Simulation summary

| compound | symmetry | theory | theoretical bandgap energy [eV] | measured |
|---|---|---|---|---|
| AgInGeSe4 | I-4 | HSE06 | 1.9 | AgInGeSe4 (tetragonal): band gap 1.58 eV |
| tin telluride (Sn2Te5) | C2/m | HSE06 | 0.4 | - |